DFT results

Compound & Case & Method & Remark & Result \\
\hline
H_i at the a-SiO$_2$/a-InGaZnO$_4$ interface (model no. 2) & 1.5 Å into the amorphous SiO2 from interface 1, bonded to 1 O at charge +1, bonded to 1 O at charge -1 & HISS & one site in one model; one charge is only metastable; the H stays a proton, with its electrons on the stack's own atoms; its depth differs with its charge; the same calculation in HSE06 missed its lab check & transition level above valence band of amorphous InGaZnO4 (+1/0) 4.88 eV \\
N replacing O, plus added H, near the interface of an amorphous Al$_2$O$_3$ layer on amorphous InGaZnO$_4$ & 2.7 Å into the amorphous InGaZnO4 from interface 2 & HSE06 hybrid DFT & one site in one model; a metastable level; the glass itself may hold the carrier; includes a wider rearrangement of the stack; an unsure charge correction; its depth differs with its charge; this method missed its lab check & transition level above valence band of amorphous InGaZnO4 (+3/+2) 2.18 eV \\